formula & space group & theory & shear modulus (VRH average) [GPa] & VRH Young's modulus [GPa] & C11 [GPa] & C12 [GPa] & C13 [GPa] & C33 [GPa] \\
\hline
ZnHg4S5 & I-4m2, no. 119 & Stillinger-Weber (force field) & 21.82 & 59.45 & 112.2 & 48.00 & 58.38 & 94.96 \\